Computed values

PET-MAD-S 1.6 (machine-learned potential) gives PdPtTe2 [#160] a heat of formation of -0.34 eV/atom.
DFT (PBE) gives neutral interstitial N in beta-Si3N4 (28-atom cell, Si-rich growth conditions) (remark: doubtful: it includes the strain energy of another functional's geometry) a ΔEf of 7.28 eV.
DFT (PBEsol) predicts that Ru substituting for Ir in Ir2Zn11 [I-43m] (1 in 4) has a unit cell dimension a of 8.990 Å, a mean dopant-site bond length (CN = 12) of 2.633 Å and an atomic volume change ΔΩ/Ω0 of 0.045 %.
DFT (PBEsol) predicts that Cu2CdSnO4(010) surface [#12] (film thickness 6.5 Å) has an IP of 4.81 eV.
DFT (PBE) gives Y2Cl3 [C2/m] a mean atomic volume of 27.5 Å3/atom.
DFT (r2SCAN) predicts that FePd(11-20) surface [#166] (film thickness 8.1 Å) (remark: doubtful: it includes the strain energy of another functional's geometry) has an E_surf of 1.78 J m-2.
DFT (PBE) predicts that RuIr(11-20) surface [#166] (film thickness 6.8 Å) has an E_vac − EF of 4.47 eV.
rSCAN gives diamond-cubic Ge(110) surface (6.0 Å film with H-terminated surfaces) (remark: doubtful: it includes the strain energy of another functional's geometry) a surface formation energy with respect to the bulk and H2 molecules of 0.331 J m-2.